Computed values

rhombohedral AcCoNi$_2$ (R$\bar{3}$m), (10$\bar{1}$7) slab; PBEsol; electron work function 3.38 eV
tetragonal BaMgSbBr (P4/nmm); AFQMC on cohesion (with the RPA's size correction); atomisation energy per atom calculated with AFQMC 3.39 eV per atom; correlation share of E$_{coh}$ 35 %
trigonal LaSc$_3$InN$_5$ (P3); r2SCAN; volume 13.5 Å³/atom
orthorhombic CuZnGaS$_3$ (I2$_1$2$_1$2$_1$); HSE06; theoretical direct band gap 2.31 eV; theoretical band gap with SOC 2.31 eV